glassy In2O3, O atom (bonded to 4 In at 2.15 to 2.32 Å), quenched sample no. 1, free of defects / r2SCAN with semicore states (remark: such values missed their lab check; a learned potential made the glass; the sign means little, as η is near 1) / nuclear quadrupole coupling constant C_Q of ¹⁷O -1.34 MHz